DFT results

## indium gallium zinc oxide (#10), Ag substitutional on Ga (Ag_{Ga}), cation-ordered structure, total magnetic moment 1 μB for q = -1 and 0 μB for q = -2
DFT-r2SCAN results
remark: one charge would lose its carrier to a band
offset ΔQ of the potential energy curve minima for charge states -1 and -2: 3.42 amu^½ Å
largest atomic displacement between the -1 and -2 charge states: 0.35 Å